- Li2SiF6 [P-31m], on the lattice of Li2TiF6: DFT (PBEsol) (remark: doubtful: two programs disagree under PBEsol) lowest zone-center optical phonon frequency (negative if imaginary) -102.2 cm-1
- La2Pt4ZnAg3 [C222], +2% biaxial strain in the (100) plane, other dimensions held: SevenNet-l3i5 (machine-learned potential) lowest zone-center optical phonon frequency (negative if imaginary) 30.33 cm-1
- HfS2 [P21/c]: DFT (r2SCAN) lowest zone-center optical phonon frequency (negative if imaginary) 73.73 cm-1, direction-averaged optical dielectric constant 9.435, static refractive index n(0) averaged over directions 3.072; vs observed: HfS2 (CdI2 type, P-3m1): electronic permittivity 5.3 (in the basal plane, 298 K, infrared reflectance); HfS2 (P-3m1): refractive index 2.49
- MgZn4SeTe4 [R3m], at 2 GPa: DFT (r2SCAN) lowest zone-center optical phonon frequency (negative if imaginary) 26.43 cm-1, direction-averaged optical dielectric constant 6.976, static refractive index n(0) averaged over directions 2.641
- ScTiAl4 [F-43m]: DFT (r2SCAN) lowest zone-center optical phonon frequency (negative if imaginary) 153.6 cm-1
- Au2Ga2Se3S [Pm], on the lattice of Au2Al2Se3S: r2SCAN+D3(BJ) lowest zone-center optical phonon frequency (negative if imaginary) 44.02 cm-1
- zinc aluminate spinel [Fd-3m], -3% biaxial strain in the (110) plane: DFT (r2SCAN) lowest zone-center optical phonon frequency (negative if imaginary) 195.5 cm-1, direction-averaged optical dielectric constant 3.199, static refractive index n(0) averaged over directions 1.789; vs observed: unstrained ZnAl2O4 (gahnite (spinel), Fd-3m): refractive index 1.805 (at 589 nm, natural mineral)
- GaAl3BAs5 [R3m]: DFT (PBEsol) lowest zone-center optical phonon frequency (negative if imaginary) 47.50 cm-1
- Cd3BeSeTe3 [Pmm2], on the lattice of Hg3BeSeTe3: DFT (r2SCAN) lowest zone-center optical phonon frequency (negative if imaginary) 37.66 cm-1
- CrB-type VB [Cmcm], -2.4% uniaxial strain along [010]: PET-OMAD-S (machine-learned potential) lowest zone-center optical phonon frequency (negative if imaginary) 285.2 cm-1
- LaZn3Ga [I4mm]: DFT (PBEsol) lowest zone-center optical phonon frequency (negative if imaginary) 67.50 cm-1, phonon-limited basal-plane resistivity at room temperature 17.21 uOhm cm, phonon-induced electrical resistivity in the c direction at room temperature 17.32 uOhm cm, electron-phonon interaction constant lambda 0.386, average distance an electron travels between collisions at room temperature 8.562 nm
- In6P3NSb2 [P3m1]: PET-OMat-S (machine-learned potential) lowest zone-center optical phonon frequency (negative if imaginary) 24.10 cm-1
- CaLa2O4 [Fd-3m]: SevenNet-l3i5+D3(BJ) (machine-learned potential) lowest zone-center optical phonon frequency (negative if imaginary) 47.60 cm-1
- palladium diarsenide [C2/c]: DFT (PBEsol) lowest zone-center optical phonon frequency (negative if imaginary) 69.37 cm-1, lattice thermal conductivity at room temperature, averaged over x, y and z 13.82 W/m·K, mean phonon thermal conductivity κ_ph at room temperature, excluding phonon-isotope scattering 14.03 W/m·K
- SrCr2C2 [I4/mmm]: PET-OMat-S (machine-learned potential) lowest zone-center optical phonon frequency (negative if imaginary) 29.43 cm-1
- MgCd3Te4 [P3m1], +2% uniaxial strain along [1-100]: DFT (PBEsol) lowest zone-center optical phonon frequency (negative if imaginary) 23.03 cm-1